{"compound": "ZrTaN2", "space_group": "Pmma", "method": "DFT (PBEsol)", "E_form [eV/atom]": -1.53}